| Crystal | Space group | Case | Method | Remark | Result |
|---|---|---|---|---|---|
| trigonal Ba₃Sc₂TaO₉ | P3̄m1 | - | MS-PBEl | - | N(E) within ~0.4 eV of E_F 0.542 states/eV per atom |
| BaZnInGa2 | Imm2 | (010) surface, 11.3 Å film | r2SCAN+SOC | - | E_surf 0.74 J/m^2 |
| tetragonal ZrScCo₄Al₂ | P4/mmm | - | HSE12s | doubtful: the reference from which the result counts may be unsound | mixing enthalpy with respect to Pm3̄m ZrCo₂Al and Pm3̄m ScCo₂Al -267.9 meV/atom |
| tetragonal PbCdZn₂Se₄ | I4̄ | In_Pb defect, 1 in 4 | HSE06 hybrid DFT | - | computed largest gap near E_F 0.573 eV; computed ε(lowest unoccupied) − ε(highest occupied) 0.000 eV |
| tetragonal CrRu₂Zn | P4/mmm | (110) facet, 8.1 Å film | DFT-LDA | doubtful: it includes the strain energy of another functional's geometry | E_surf 2.68 J/m^2 |
| MgYAuAg | - | (110) thin film, about 7 Å thick, with In for the outermost Ag | HSEsol | - | computed band gap 0.00 eV |
| In2Al3P4Sb | R3m | (11-20) surface, 6.1 Å film | HSE06 hybrid DFT | - | computed band gap 0.84 eV |
| rhombohedral La₂GeI₂ | R3̄m | ultrathin sheet, 1 layer | PBEsol+D3(BJ) | - | computed band gap 0.18 eV |